* CCHCC(O)CH2CH2CC(ads) → CH2C(O)CCHC(ads) + CH2CC(ads) on Ir(100): RPBE//rev-vdW-DF2 (remark: not checked against measurements) Δ_rE for separately adsorbed species -0.14 eV
* amorphous CaMgSi2O6, reaction Mg-O + NH3 → Mg-NH2 + H-O of one molecule with one Mg-O bond, mean over 3 typical bonds: r²SCAN+rVV10 (remark: this method missed its lab check on reaction energies; a learned potential made the glass; the search is unsure in glasses with a metal; many such bonds gave no path; at some sites the attacked bond doesn't fully break; at some sites the product is barely a minimum) ΔE_rxn (vs. free molecule + empty glass, negative = favourable) 1.57 eV
* hexagonal gallium(III) nitride, Pt interstitial (Pt_i), charge +3, spin 1/2, about C1 symmetry, nucleus: Pt with 6 N at 2.05 to 2.40 Å and 4 Ga at 2.40 to 2.71 Å, part of the defect and with the most spin: HSE (remark: transition-metal guests' couplings missed their lab check; this charge is never the stable one; the orbital term is left out, and may be large) ¹⁹⁵Pt dipolar hyperfine constant A_dip (A_∥ = A_iso + 2A_dip) 163 MHz
* bare α-Al2O3(1-102), C atom (bonded to 3 H and C) of intact adsorbed acetic acid, coverage 0.82 per nm²: PBEsol ΔSCF on r²SCAN+rVV10 geometries (remark: at best metastable, as a reacted form is lower) C 1s core ionization energy (relative to the vacuum level of the surface with no adsorbate, calibrated using one experimental peak) 290.46 eV
* single Cd atom on freestanding 1H-MoSe2 monolayer with an Se divacancy formed by removing the top and bottom Se atoms of one column: rev-vdW-DF2 on r²SCAN+rVV10 geometries (remark: the same calculation in r2SCAN+rVV10 missed its lab check) binding strength at the deepest site, measured from the isolated atom (positive if bound) 0.01 eV, E_TS − E_free atom for penetration through the sheet 2.17 eV, energy at the most stable site relative to an adatom on the pristine sheet 0.16 eV, ΔE_TS for passing through the sheet (ref. adatom on pristine sheet) 2.34 eV
* fluorinated monoclinic HfO2(001), with 7.6 bridging F per nm², F atom (bonded to N; one of 3 alike) of intact adsorbed NF3, coverage 0.95 per nm²: r²SCAN ΔSCF on r²SCAN+rVV10 geometries (remark: not checked against measurements; one of several forms of this termination; the surface is metastable, as it has a lower form; at best metastable, as a reacted form is lower; less sure, as electrons probably drifted into a level that the hole pulls down) F 1s XPS chemical shift referenced to the F atom bonded to N in the free NF3 molecule -0.53 eV, final-state effect on the F 1s core-electron binding energy shift from F bonded to N in gaseous NF3 -1.52 eV
* Si(100)-(2×1) surface with all dimers doubly occupied by H (one per dimer atom), one impact of a neutral 50 eV Ar atom, straight down the normal, aimed 0.35 Å off the H atom sitting 1.4 Å above the top and 0.28 Å off the Si atom at the top, slab at 0 K: r²SCAN molecular dynamics (remark: not checked against measurements; one trajectory, not a mean) kinetic energy E_k of Ar after scattering from the surface 1.68 eV, energy ratio E_1/E_0 of the scattered Ar projectile 3.4 %, kinetic energy of the H ejected from the front 3.13 eV, exit angle of the H ejected from the front (from the normal) 49 degrees, θ_f (scattered Ar, from normal) 31 °, total scattering angle of reflected Ar with respect to the incident beam direction 149 °
* Si-Si bond oxidation by H2O2 in water (silicon cluster model Si(SiH3)(OH)2-SiH3), no additional explicit waters, 1 M etchant, concerted oxidation: PBE0-D3(BJ)/SMD//B3LYP-D4 (remark: this method missed its lab check) Gibbs energy of activation at 25 °C taken as the largest increase from the reactants or any preceding minimum 113.9 kJ/mol, log10 k (Eyring, per bond, k in s⁻¹, 25 °C, 1 M etchant) -7.2
* α-cristobalite SiO2(101) with 4.9 single silanols per nm², band of the Si-O stretch of OH bonded to Si (one mode per cell) at the reacting site after the step O-H* + Hf(NEt2)4 → O-Hf(NEt2)3* + HNEt2, 1.6 nm² cell: r²SCAN+rVV10 (remark: the product may have lower forms) ⟨d⟩ of the stretching bonds 1.608 Å, bond-parallel Cartesian force constant k_∥ between the two bonded atoms 28.5 eV/Å²
* Ni2Al3 (space group P-3m1), B trapped at a vacancy of Al, the lowest of the inequivalent Al sites: r²SCAN+rVV10 on rescaled r²SCAN geometries (remark: not checked against measurements; the lowest interstitial has a host atom off its site, which may take a high barrier to reach; in the undisturbed crystal it would dissolve less, bind to vacancies more strongly and perhaps move faster) log₁₀ c_v for 50% B trapping at 100 °C (c_v in vacancies per host atom) -38.8, log₁₀ c_v for 50% B trapping at 400 °C (c_v in vacancies per host atom) -21.5, log₁₀ c_v for 50% B trapping at 800 °C (c_v in vacancies per host atom) -13.4
* bare NiSi(010), in the setting Pnma, whose b is the shortest axis, surface Si atom (bonded to 6 Ni, and to Nb of the adsorbate; 1.5 Å below the adsorbate-free surface's top heavy atom) beside reacted NbCl5 (split into Cl3Nb (on Ni and Si), Cl (on Si) and Cl (on Ni and Si)), coverage 0.89 per nm²: PBEsol ΔSCF on r²SCAN+rVV10 geometries (remark: its lab check passed, but had no case like this; the thin slab distorts; the surface is metastable, as it has a lower form; other products may be lower) E_B(Si 2p3/2) (E_F = 0, calibrated to one experimental line) 99.50 eV, silicon 2p3/2 core-electron binding energy shift (ΔCEBE) from the same level in the substrate -0.27 eV
* AlP (F-43m) at 6.25% Te occupancy of the P site (1.5×10²¹ Te atoms per cm³), periodic arrangement of neutral dopant atoms, cell size and shape as in the undoped r2SCAN bulk: r²SCAN (remark: not checked against measurements) SOC-induced change in E_F − E_CBM (undoped host, rigid-band approximation, same electron concentration) 0.000 eV
* Au at the Σ5 (001) twist grain boundary in bcc Mo, one solute atom per 0.99 nm²: GGA-PBEsol (remark: only its sign in r2SCAN was checked against measurements) Rice-Wang strengthening energy per solute atom (positive = strengthening, negative = embrittling), solute in its most stable site on either fracture surface -1.42 eV
* 4H-SiC(0001) slab with one OH adsorbed on every first-layer Si atom, band of the bend of OH bonded to Si (the higher in wavenumber of 2 such; one mode per cell) at the reacting site before the step O-H* + HfCl4 → O-HfCl3* + HCl, in-plane cell area of 1.0 nm²: rev-vdW-DF2 (remark: an idealized termination) ω_harm 1049 cm-1
* gaseous IrS3, name: iridium trisulfide: CCSD(T)//ωB97X-D3(BJ) (remark: not checked against measurements; this method's vertical and adiabatic electronic energies are in an impossible order, so at least one is poor) IP_vert 8.38 eV
* Ta segregated at the Σ9 (114)[1-10] symmetric tilt grain boundary in bcc W, solute concentration at the boundary of 1 atom/0.85 nm²: RPBE (remark: only its sign in r2SCAN was checked against measurements) Rice-Wang strengthening energy per solute atom (positive = strengthening, negative = embrittling), solute in its most stable site on either fracture surface 0.40 eV
* S at the Σ11 (113)[1-10] symmetric tilt grain boundary of fcc Au, solute concentration at the boundary of 1 atom/0.71 nm²: RPBE (remark: the same calculation in r2SCAN missed its lab check) energy change on moving the solute from a substitutional site in bulk Au to the most stable segregation site -0.27 eV
* AlN(0001) surface with three F atoms per four surface Al atoms, surface Al atom (bonded to 3 N; 2.1 Å below the adsorbate-free surface's top heavy atom) beside reacted InMe3 (split into C2H6In (on Al and F) and CH3 (on Al)), θ = 1.00 nm⁻²: PBEsol ΔSCF on r²SCAN+rVV10 geometries (remark: its lab check passed, but had no case like this; the slab has an unscreened polarization field; the slab's own field lowers the top's lines by roughly 0.55 eV against the substrate's; its calibration, in a metal, may not carry over; other products may be lower) Al 2p3/2 core ionization energy (relative to the vacuum level of the surface with no adsorbate, calibrated using one experimental peak) 80.49 eV
* molybdenum disilicide (space group I4/mmm, #139), Nb diffusing by the vacancy mechanism, occupying the Mo lattice site, associated with a missing Mo atom: r²SCAN (remark: not checked against measurements; may not be converged with the cell's size; a structure wasn't relaxed in its final electronic state) solute–vacancy binding energy (positive = attractive) 0.03 eV
* SiO2 over Si3N4, Si atom (bonded to 2 O at 1.61 to 1.64 Å, 1 N at 1.70 Å and 1 Si at 2.42 Å; 1.3 Å from the defect's centre; 0.1 Å into the amorphous Si3N4 from the interface) at an O vacancy (charge -1; spin moment 1 μB; 0.3 Å into the amorphous Si3N4 from the interface) in a stack: PBEsol ΔSCF on HSE06 geometries (remark: atoms' shifts narrowly missed their lab check; one small model of the interface; the carrier is trapped on other atoms nearby; the frozen core made Si's shifts 12% too large in test molecules) initial-state Si 2p CLS vs. the mean line of the defect-free a-Si3N4 interior -0.64 eV, final-state contribution to the Si 2p core-level shift relative to the mean line inside defect-free amorphous Si3N4 0.09 eV
* V_O + H near the interface of a-HfO2 on a-Al2O3, distance from interface 1 into the amorphous Al2O3: 0.1 Å: HSE (remark: one site in one model; a metastable level; the glass itself may hold the carrier; this method missed its lab check) +1/0 trap level above the valence band edge of amorphous HfO2 4.77 eV
* second intermediate in the aqueous cleavage of the Si-Si bond of SiH3-SiH3 (a cluster model of silicon) by water, 6 further explicit waters, in pure water, associative path; at this point: with the bond broken and a new group on the center: ωB97M-V/SMD//B3LYP-D4 IAO partial charge of the central Si 1.00 e, IAO partial charge of the leaving silicon atom -0.21 e, bond order (Wiberg) of the new Si–O linkage 0.74
* bare Cu(100), C atom (in CH3; bonded to 3 H, and to 2 Cu of the surface; one of 2 alike) of reacted InMe3 (split into CH3In (on Cu) and 2 × CH3 (on Cu)), coverage 0.99 per nm²: PBEsol ΔSCF on r²SCAN+rVV10 geometries (remark: not checked against measurements; other products may be lower) ΔBE(C 1s) vs. C bonded to 3 H and In in InMe3(g) (adsorbate-free surface work function added) -1.20 eV
* tungsten carbide (space group P-6m2, #187), Sc diffusing by the vacancy mechanism, occupying the W lattice site, associated with a missing W atom: r²SCAN (remark: not checked against measurements; activation energies built on it missed their lab check) in-plane migration barrier, (001) plane 3.86 eV, upper bound on the barrier to 3D long-range migration, E_m 4.03 eV, maximum saddle-point energy of the dopant-moving jumps, with the lowest dopant–vacancy pair as zero 1.41 eV
* N on O's site with added F near the interface of amorphous SiO2 on amorphous InGaZnO4, 6.5 Å into the amorphous InGaZnO4 from interface 1: HSE (remark: one site in one model; includes a wider rearrangement of the stack; a lower state of another sort isn't counted; an unsure charge correction; not checked against measurements) reaction energy of passivation with F2 as the atomic reservoir, E_F at midgap of amorphous InGaZnO4 (negative if exothermic) -2.03 eV, reaction energy of passivation by HF with release of 1/2 H2, Fermi level at midgap of amorphous InGaZnO4 (negative = exothermic) 0.87 eV
* amorphous In-Ga-Zn-O (In:Ga:Zn = 3:2:1), O atom (bonded to 4 In; 2.53 Å from the defect) at an O vacancy (charge +2; the missing O was bonded to 4 In; nearest metals In at 2.4 Å, In at 2.4 Å, In at 2.6 Å, In at 2.7 Å and Ga at 3.3 Å): r²SCAN (remark: not checked against measurements; a learned potential made the glass; includes a lasting rearrangement of the glass; without the cell's charged background, about 0.2 eV higher per unit of positive charge; with the core hole its sign may differ) initial-state O 1s core-level binding energy shift relative to the O average in the defect-free film -0.11 eV, initial-state ΔBE(O 1s) vs. the same atom without the defect 0.13 eV
* amorphous In-Ga-Zn-O (In:Ga:Zn = 2:1:3), random atom, pristine: LAK ΔSCF on r²SCAN geometries (remark: not checked against measurements; a learned potential made the glass) mean Ga 2p core-level binding-energy shift over 14 sites (relative to the Ga mean in the defect-free film) 0.02 eV, Ga 2p chemical shift with respect to the average Ga 2p binding energy in the defect-free film, lowest of 14 sites -0.30 eV, Ga 2p binding energy minus its mean over Ga atoms in the defect-free film, highest of 14 sites 0.34 eV, 1σ of the Ga 2p CLS (N = 14 sites) 0.20 eV, site-averaged Ga 2p CLS in 4-fold oxygen coordination (9 sites, site BE minus mean Ga BE in the defect-free film) 0.08 eV, site-averaged Ga 2p CLS in 5-fold oxygen coordination (5 sites, site BE minus mean Ga BE in the defect-free film) -0.08 eV
* gas-phase ligand exchange Ni(acac)2 + Al(CH3)3 → Ni(acac)(CH3) + Al(acac)(CH3)2, acac: acetylacetonate: r²SCAN-D4//ωB97X-D3(BJ) (remark: not checked against measurements; a ground state's spin is unsure) enthalpy change from reactants to products at 298 K -71.5 kJ/mol
* gallium aluminum arsenide Ga7AlAs8 (space group F-43m, #216), P incorporated on the Al sublattice (P_Al), ordered phase of the alloy: r²SCAN with HSE06 band edges (remark: such peaks were too low in GaN) peak emission energy E_em for electron capture at charge +2 (if radiative) 0.67 eV
* HfSiO4 (space group I41/amd), P on Si's site next to a vacancy of Hf, charge 0, spin 1/2, about C1 symmetry, nucleus: Si with 4 O at 1.61 to 1.70 Å, 1.7 Å from the atom with the most spin: r²SCAN on HSE06 geometries (remark: this charge is never the stable one) N↑ − N↓ in the atom's Voronoi cell -0.008 electrons
* gaseous SiOFBr, name: bromofluorooxosilicon: binary-encounter-Bethe (BEB) theory on G0W0 levels//ωB97X-D3(BJ) (remark: not checked against measurements) electron-impact total ionization cross section (TICS) at 100 eV 8.73 Å², electron-impact total ionization cross section (TICS) at 200 eV 7.18 Å², electron-impact total ionization cross section (TICS) at 500 eV 4.34 Å², electron-impact total ionization cross section (TICS) at 1000 eV 2.66 Å²
* interstitial H in a heterostructure of amorphous SiO2 between TaN(001) electrodes carrying 4.0 extra O per square nanometre, embedded 3.2 Å in the electrode at interface 1, 8.0×10¹³ cm⁻²: HSE (remark: one site in one model; only its sign was checked against measurements) ΔΦ_B,n (> 0 when the effective work function increases) -0.09 eV